DFT results

At the HSE06@PBE level, BaSnP2O8 in C2/m shows a calculated E_g (direct) of 5.997 eV. As measured, it has an optical gap of 3.65 eV (UV absorption edge, UV-Vis absorption).